Calculated properties

Task: estimate the transition-state theory on rev-vdW-DF2//r2SCAN+rVV10 result for the reaction CoCp(CO)2 → Co(C5H5)(CO)* + CO (CoCp(CO)2 = dicarbonyl(cyclopentadienyl)cobalt) on a-Si₃N₄ with 4.3 NH₂/nm² and 4.3 NH/nm² (lateral cell area 1.16 nm², under 10 Pa of gas) (remark: this method missed its lab check on sticking probabilities; a spin crossing wasn't calculated; its edge-sharing tetrahedra may be unusually reactive; its electronic state is in doubt; one patch of a glass that a learned potential made; the slab has a lower form; with estimated vibrations).
Answer: Arrhenius activation energy for reaction from the adsorbed state (250 °C) 1.53 eV, log10(k/s⁻¹) from the adsorbed state at 250 °C -3.6, log10 of the reverse rate constant in s⁻¹ at 250 °C 7.8 and log10 of the reactive sticking probability at 250 °C -15.6

Q: What does transition-state theory on rev-vdW-DF2//r2SCAN+rVV10 give for the reaction RuO4 → RuO3* + O* at a full inhibitor layer of hexafluoroacetylacetone (enol) (bound by Hhfac → C5HO2F6* + ½ H2; 2.7 per nm²) on Cu(111) (clean surface) (lateral cell area 1.48 nm², under 10 Pa of gas) (remark: not checked against measurements; an unconfirmed saddle; the inhibitors move aside, over an unknown barrier; with estimated vibrations)?
A: The Arrhenius activation energy for reaction from the adsorbed state (250 °C) is 1.08 eV, the log10(k/s⁻¹) from the adsorbed state at 250 °C is 2.8, the log10 of the reverse rate constant in s⁻¹ at 250 °C is 10.9 and the log10(forward TOF / s⁻¹) at 250 °C, without the back reaction is 2.8.

Task: estimate the transition-state theory on HSE06-D3(BJ)//r2SCAN+rVV10 result for the reaction O-H* + Ru(tmm)(CO)3 → O-Ru(CO)3(tmm·H)* (Ru(tmm)(CO)3 = tricarbonyl(trimethylenemethane)ruthenium) at a full inhibitor layer of butylphosphonic acid (bound by BuPO3H2 + OH* → PC4H10O3* + H2O; 3.3 per nm²), less one molecule per cell, on a-HfO₂ with a surface OH coverage of 6.7 per nm² (lateral cell area 1.19 nm², under 10 Pa of gas) (remark: not checked against measurements; from a constrained structure, not a true saddle; one patch of a glass that a learned potential made; the true top may be higher; with estimated vibrations).
Answer: Arrhenius activation energy for reaction from the adsorbed state (250 °C) 1.26 eV, log10(k/s⁻¹) from the adsorbed state at 250 °C -0.3 and log10(forward TOF / s⁻¹) at 250 °C, without the back reaction -5.4

Q: What does transition-state theory on r2SCAN+rVV10 give for the reaction Ru(dmpd)2 → C14H21Ru* + H* (by C-H scission; Ru(dmpd)2 = bis(2,4-dimethylpentadienyl)ruthenium) at a full inhibitor layer of (dimethylamino)trimethylsilane (bound by SiMe3(NMe2) → SiC5H14N* + ½ H2; 1.9 per nm²), less one molecule per cell, on Ru(0001) (clean surface) (lateral cell area 1.57 nm², under 10 Pa of gas) (remark: not checked against measurements; the inhibitors move aside, over an unknown barrier; with estimated vibrations)?
A: The Arrhenius activation energy for reaction from the adsorbed state (250 °C) is 0.06 eV, the log10 of the prefactor of the reaction from the adsorbed state in s⁻¹ at 250 °C is 13.1, the log10(k/s⁻¹) from the adsorbed state at 250 °C is 12.5, the log10 of the reverse rate constant in s⁻¹ at 250 °C is 6.7 and the log10 of the reactive sticking probability at 250 °C is 0.0.

Q: What does transition-state theory on optB88-vdW//r2SCAN+rVV10 give for the reaction O-H* + Ru(dmpd)2 → O-Ru(dmpd)* + Hdmpd (Ru(dmpd)2 = bis(2,4-dimethylpentadienyl)ruthenium) at a full inhibitor layer of acetic acid (bound by AcOH + OH* → C2H3O2* + H2O; 3.4 per nm²) on a-SiO₂ with a surface OH coverage of 4.1 per nm² (lateral cell area 1.45 nm², under 10 Pa of gas) (remark: not checked against measurements; from a constrained structure, not a true saddle; one patch of a glass that a learned potential made; the slab has a lower form; with estimated vibrations)?
A: The Arrhenius activation energy for reaction from the adsorbed state (250 °C) is 1.35 eV, the log10(k/s⁻¹) from the adsorbed state at 250 °C is 0.5, the log10 of the reverse rate constant in s⁻¹ at 250 °C is 9.7 and the log10 of the reactive sticking probability at 250 °C is -9.7.

Task: estimate the transition-state theory on r2SCAN+rVV10 result for the reaction O-H* + CoCp2 → O-Co(C5H5)* + CpH (CoCp2 = bis(cyclopentadienyl)cobalt) on amorphous Al2O3 with 7.2 OH per nm² (1.11 nm² cell, gas at 10 Pa) (remark: this method missed its lab check on sticking probabilities; a spin crossing wasn't calculated; one patch of a glass that a learned potential made; the slab has a lower form).
Answer: Arrhenius activation energy for reaction from the adsorbed state (250 °C) 1.22 eV, log10 of the prefactor of the reaction from the adsorbed state in s⁻¹ at 250 °C 12.6, log10(k/s⁻¹) from the adsorbed state at 250 °C 0.9, log10 of the reverse rate constant in s⁻¹ at 250 °C 11.1 and log10 of the reactive sticking probability at 250 °C -9.0

Task: estimate the transition-state theory on rev-vdW-DF2//r2SCAN+rVV10 result for the reaction [C4H10O3P]H* + Hf(MeCp)2Me(OMe) → [C4H10O3P]Hf(MeCp)2(OMe)* + CH4 (Hf(MeCp)2Me(OMe) = methoxo(methyl)bis(methylcyclopentadienyl)hafnium) at a full inhibitor layer of butylphosphonic acid (bound by BuPO3H2 → PC4H10O3* + ½ H2; 5.4 per nm²) on W(110) (clean surface) (lateral cell area 1.48 nm², under 10 Pa of gas) (remark: not checked against measurements; from a constrained structure, not a true saddle; with estimated vibrations).
Answer: Arrhenius activation energy for reaction from the adsorbed state (250 °C) 5.18 eV, log10(k/s⁻¹) from the adsorbed state at 250 °C -40.2 and log10 of the reactive sticking probability at 250 °C -54.7

Q: What does transition-state theory on r2SCAN+rVV10 give for the reaction Mo(NtBu)2(NMe2)2 → Mo(NtBu)2(NMe2)* + NMe2* (Mo(NtBu)2(NMe2)2 = bis(tert-butylimido)bis(dimethylamido)molybdenum) at a full inhibitor layer of butanethiol (bound by BuSH → C4H9S* + ½ H2; 5.6 per nm²) on clean TiN(100) (lateral cell area 1.78 nm², under 10 Pa of gas) (remark: not checked against measurements; a surface atom is drawn up, over an unknown barrier; from a constrained structure, not a true saddle; its electronic state is in doubt; the reference layer relaxed to a lower form; with estimated vibrations)?
A: The Arrhenius activation energy for reaction from the adsorbed state (250 °C) is 5.79 eV, the log10 of the prefactor of the reaction from the adsorbed state in s⁻¹ at 250 °C is 8.6, the log10(k/s⁻¹) from the adsorbed state at 250 °C is -47.3 and the log10 of the reactive sticking probability at 250 °C is -62.4.

Q: What does transition-state theory on HSE06-D3(BJ)//r2SCAN+rVV10 give for the reaction O-H* + MoO2Cl2 → O-MoO2Cl* + HCl at a full inhibitor layer of aniline (bound by aniline + OH* → C6H6N* + H2O; 2.3 per nm²) on hydroxylated monoclinic ZrO2(-111), with 4.5 bridging OH per nm² (1.33 nm² cell, gas at 10 Pa) (remark: not checked against measurements; from a constrained structure, not a true saddle; the products lie above the transition state; with estimated vibrations)?
A: The Arrhenius activation energy for reaction from the adsorbed state (400 °C) is 1.65 eV, the log10(k/s⁻¹) from the adsorbed state at 400 °C is 0.9 and the log10 of the reactive sticking probability at 400 °C is -1.1.

Q: What does transition-state theory on r2SCAN+rVV10 give for the reaction MoCp2H2 → MoH(C5H5)2* + H* (MoCp2H2 = bis(cyclopentadienyl)dihydridomolybdenum) on Mo(110) (clean surface) (lateral cell area 1.12 nm², under 10 Pa of gas) (remark: this method missed its lab check on sticking probabilities; a lower path may exist; the adsorbed molecule has a nearly broken bond; the saddle may be that of another motion)?
A: The Arrhenius activation energy for reaction from the adsorbed state (250 °C) is 0.30 eV, the log10 of the prefactor of the reaction from the adsorbed state in s⁻¹ at 250 °C is 12.9 and the log10(k/s⁻¹) from the adsorbed state at 250 °C is 10.0.

Q: What does transition-state theory on rev-vdW-DF2//r2SCAN+rVV10 give for the reaction O-H* + Hf(MeCp)2Me2 → O-Hf(MeCp)2Me* + CH4 (Hf(MeCp)2Me2 = dimethylbis(methylcyclopentadienyl)hafnium) on a-Ta₂O₅ with a surface OH coverage of 4.7 per nm² (lateral cell area 1.27 nm², under 10 Pa of gas) (remark: this method missed its lab check on sticking probabilities; one patch of a glass that a learned potential made; the saddle covers only part of the step; the slab has a lower form)?
A: The Arrhenius activation energy for reaction from the adsorbed state (250 °C) is 0.24 eV, the log10(k/s⁻¹) from the adsorbed state at 250 °C is 9.8, the log10 of the reverse rate constant in s⁻¹ at 250 °C is -9.5 and the log10 of the reactive sticking probability at 250 °C is 0.0.